First-principles data

We ran PBE0-D3(BJ)/SMD//B3LYP-D4 on the aqueous cleavage of the Si-O bond of Si(CH3)(OH)2-OSiH3 (a cluster model of a low-k organosilicate) by water (helped by F⁻) (3 further explicit waters, etchant at 1 mol/L, associative path) (remark: this method missed its lab check; a lower path may exist) and found that its effective activation Gibbs energy at 25 °C (maximum rise above the lowest preceding minimum, reactants included) is 98.9 kJ/mol and its log10(k<sub>Eyring</sub>/s⁻¹) per bond at 25 °C with 1 mol/L etchant is -4.5.

We ran r2SCAN on an O atom (bonded to 1 In and 2 Zn; to 1 In and 3 Zn without the defect; 2.77 Å from the defect) at an O vacancy (charge +2; the missing O was bonded to 3 In and 1 Zn; nearest metals Zn at 2.1 Å, In at 2.4 Å, In at 2.6 Å, In at 2.7 Å and Zn at 2.8 Å) in amorphous oxide of In and Zn in the atomic ratio 1:1 (remark: not checked against measurements; a learned potential made the glass; without the cell's charged background, about 0.2 eV higher per unit of positive charge; with the core hole its sign may differ) and found that its initial-state O 1s core-level binding energy shift relative to the O average in the defect-free film is 0.32 eV and its ΔE<sub>B</sub>(O 1s, initial state) with respect to the same site in the defect-free cell is 0.08 eV.

When the reaction Ru(tmm)(CO)3 → Ru(tmm)(CO)2* + CO (Ru(tmm)(CO)3 = tricarbonyl(trimethylenemethane)ruthenium) on non-crystalline Al<sub>2</sub>O<sub>3</sub> with 7.2 surface OH groups per square nanometer (1.11 nm² cell, gas at 10 Pa) is calculated with transition-state theory on ωB97M-V//r2SCAN+rVV10 (remark: r2SCAN+rVV10 missed its lab check on sticking probabilities; a lower path may exist; one patch of a glass that a learned potential made; the slab has a lower form), the Arrhenius activation energy at 250 °C, relative to the adsorbed state is 1.49 eV, the log10[k(250 °C)/s⁻¹] for the adsorbed precursor state reacting is -1.1, the log10 of the backward rate constant (s⁻¹) at 250 °C is 6.1 and the log10 of the reactive sticking coefficient at 250 °C is -11.9.

We ran r2SCAN+rVV10 on the reaction Si-F + H2O → Si-OH + HF of one molecule with one Si-F bond in fluorosilicate glass (SiOF) with 7 atomic percent fluorine (model composition Si<sub>36</sub>F<sub>8</sub>O<sub>68</sub>) (at one 1.58 Å bond picked as typical, with the attacked Si bonded to F at 1.58, O at 1.60, O at 1.62 and O at 1.62 Å, and the leaving F to 1 Si, with the molecule beside it, before it reacts) (remark: the glass is a bond-switching model) and found that its distance of the departing fluorine atom from the attacked silicon atom is 1.58 angstrom, its Si(attacked)–O(molecule) distance is 4.09 angstrom, its O(molecule)–H(transferred) distance is 0.97 angstrom and its F···H distance (leaving atom to transferred atom) is 2.97 angstrom.

We ran HSE06 on interstitial Cu in diamond cubic Si (Fd-3m) (in its lowest form at each charge) (remark: a charge isn't stable at this strain) and found that its ΔE<sub>form</sub> (+2% biaxial strain, (001) plane, q = 0) is -133 meV.

We ran LAK on r2SCAN geometries on a Zn atom (bonded to 5 O at 1.98 to 2.30 Å) in amorphous indium gallium zinc oxide with an atomic ratio of In:Ga:Zn = 5:1:3 (defect-free, quenched sample 1) (remark: such values missed their lab check; a learned potential made the glass) and found that its zinc-67 quadrupolar coupling C_Q is 18.5 MHz.

When the reaction O-WCl4* + H2O → O-WCl3(OH)* + HCl (co-reactant's ligand exchange; following O-H* + WCl5 → O-WCl4* + HCl; the grafted W is bonded to one O and one OH of the surface) on α-cristobalite SiO<sub>2</sub>(101) with 4.9 single Si-OH groups per nm² (1.63 nm² cell) is calculated with HSE06-D3(BJ)//r2SCAN+rVV10 with a ωB97M-V cluster correction (remark: r2SCAN+rVV10 missed its lab check on barriers; the saddle may be that of another motion), the barrier height referenced to the adsorbed state is 1.11 eV, the energy of the transition state above the separated reactants is -0.21 eV, the ΔE‡_rev (adsorbed products) is 0.01 eV and the overall energy barrier including desorption (largest rise from any state to a later one) is 1.44 eV.

When gaseous CH3CHFCH3 (name: 2-fluoropropane) is calculated with ωB97M-V//ωB97X-D3(BJ), the contribution of carbon 2p atomic orbitals to the molecular orbital that loses an electron on vertical ionization is 38 %, the contribution of hydrogen 1s atomic orbitals to the molecular orbital that loses an electron on vertical ionization is 30 %, the contribution of fluorine 2p atomic orbitals to the molecular orbital that loses an electron on vertical ionization is 29 % and the RMS radius of the vertically ionized orbital is 1.6 angstrom.

We ran r2SCAN on an O atom (bonded to 1 In, 1 Ga and 1 Zn; 3.37 Å from the defect) at an O vacancy (charge +2; the missing O was bonded to 2 Ga and 1 Zn; nearest metals Zn at 1.7 Å, Ga at 2.6 Å, Ga at 2.8 Å, Ga at 3.6 Å and Ga at 3.7 Å) in low-density a-InGaZnO<sub>4</sub> model with ρ = 5.24 g·cm⁻³ (remark: not checked against measurements; a learned potential made the glass; includes a lasting rearrangement of the glass; without the cell's charged background, about 0.2 eV higher per unit of positive charge; with the core hole its sign may differ) and found that its initial-state O 1s core-level binding energy shift relative to the O average in the defect-free film is 0.28 eV and its ΔE<sub>B</sub>(O 1s, initial state) with respect to the same site in the defect-free cell is 0.29 eV.

We ran ωB97M-V/SMD//B3LYP-D4 on the Si-N cleavage reaction in silicon nitride wet etching by aqueous H<sub>2</sub>F<sub>3</sub>⁻ (model cluster SiF<sub>3</sub>-N(SiH<sub>3</sub>)<sub>2</sub>) (3 further explicit waters, etchant at 1 mol/L, associative path) (remark: this method missed its lab check) and found that its electronic complexation energy (reactant complex minus separated reactants) is -40.7 kJ/mol, its relative electronic energy of TS1 (Si–F bond forming, separated reactants = 0) is -42.6 kJ/mol, its electronic energy of intermediate 1 (adduct) referenced to the infinitely separated reactants is -91.8 kJ/mol, its electronic energy of the second transition state relative to the separated reactants (Si-F forms and H transfer) is -68.3 kJ/mol, its ΔE<sub>el</sub>(separated reactants → adduct IM2) is -94.8 kJ/mol and its electronic energy change from the separate reactants to transition state 3 (3 hydrogen transfers) is -77.8 kJ/mol.

When SiH3SiH2 adsorbed on Cu(111) is calculated with rev-vdW-DF2, the shortest adsorbate-to-substrate Si–Cu bond distance is 2.29 angstrom, the shortest adsorbate-to-substrate H–Cu bond distance is 1.67 angstrom, the maximum Si–H bond distance in the adsorbate is 1.62 angstrom and the Si–Si bond length in the adsorbate is 2.66 angstrom.

When the isolated neutral Zr–Ru diatomic system (lowest electronic state found, classical scattering by the repulsive part of the potential, by centre-of-mass energy) is calculated with scalar-relativistic MP2 (remark: not checked against measurements; less sure, as one determinant describes the pair poorly; far from CCSD(T), as second order isn't enough), the transport cross-section σ<sub>tr</sub> at E = 100 eV is 4.33 Å², the transport cross-section σ<sub>tr</sub> at E = 300 eV is 2.96 Å², the transport cross-section σ<sub>tr</sub> at E = 1000 eV is 1.74 Å² and the transport cross-section σ<sub>tr</sub> at E = 3000 eV is 0.916 Å².